Simulation summary

ScHfTaO$_6$ (P-31c)
functional: DFT (PBEsol)
electron effective mass: 1.12 m_e